DFT results

We ran DFT (r2SCAN) on Mg2RhCu2 in R-3m and found that its bulk modulus B is 102 GPa.
When ordered Pt3In0.75Ga0.25 in #123 is calculated with DFT (r2SCAN), the bulk modulus B is 224 GPa.